First-principles data

crystal  space group  method  result
Ir2Rh3Ni4  C2/m  r²SCAN  field gradient Vzz (Ir) 4.74 ×10²¹ V/m²; field gradient's asymmetry (Ir) 0.27; quadrupole coupling size (Ir) 93.4 MHz; highest NQR line (Ir) 47.3 MHz
AuTi2C  R-3m  r²SCAN  field gradient Vzz (Au) -29.0 ×10²¹ V/m²; field gradient's asymmetry (Au) 0.00
Zn16PtZr2  R3m  r²SCAN  field gradient Vzz (Pt) -5.86 ×10²¹ V/m²; field gradient's asymmetry (Pt) 0.00
C6H18CoHgN4S5Sb2  P-1  r²SCAN+rVV10  field gradient Vzz (Hg) 29.6 ×10²¹ V/m²; field gradient's asymmetry (Hg) 0.52; quadrupole coupling size (Hg) 277 MHz; highest NQR line (Hg) 145 MHz